ωB97M-V//ωB97X-D3(BJ) predicts that the gas-phase dissociation NEtMe2 → NMe2 + C2H5 (parent molecule: ethyldimethylamine) (remark: not checked against measurements) has a BDE(0 K) of 3.25 eV. DD-r2SCAN gives ruthenium in an interstitial position in monoclinic hafnium(IV) oxide (net spin moment: 1 μB for charge -1, 0 μB for charge -2) (remark: one charge is never the lowest (negative U); the host also self-traps holes; such values missed their lab check) a spectral width of the emission at T = 0 K (h⁺ capture, initial q = -2) of 0.49 eV. rev-vdW-DF2//r2SCAN+rVV10 gives the etch step *WOF2 + *F → WOF3(g) (the W is an adatom, and takes F from the terrace) on W(110) with 8.0 F/nm² on the terrace (1.13 nm² slab cell) (remark: not checked against measurements; a higher saddle may lie on the way; the saddle may be that of another motion) a forward activation energy of 0.58 eV and a backward barrier from the adsorbed product state of 0.69 eV. harmonic transition-state theory on r2SCAN+rVV10//rev-vdW-DF2 predicts that the surface reaction MoBr4* + SiCl3* ⟶ MoBr3* + SiBrCl3* on the Si-terminated Mo3Si(110) slab (remark: the same calculation in rev-vdW-DF2 missed its lab check on barriers) has a log10(kf/s⁻¹) at 200 °C, per site at unit coverages of 3.7, a log10(kf/s⁻¹) at 300 °C, per site at unit coverages of 5.3 and a log10(kf/s⁻¹) at 400 °C, per site at unit coverages of 6.4.